First-principles data

r2SCAN run on In4AlN3As2 [Cm, #8], +2% [010] uniaxial strain finished: longest Al bond length in the first coordination shell = 2.061 angstrom, mean ε_trans = -0.711 %
LDA+U run on CoSi4O10 [P4/ncc, #130] finished: highest spin magnetic moment among all atomic sites = 2.107 Bohr magnetons